DFT results

PBEsol run on Fe₄CoGa₅ [P4/mmm], -1% (001) biaxial strain finished: magnetization M = 0.23 Bohr magnetons per atom
LDA run on AlB2-type chromium diboride finished: magnetization M = 0.00 Bohr magnetons per atom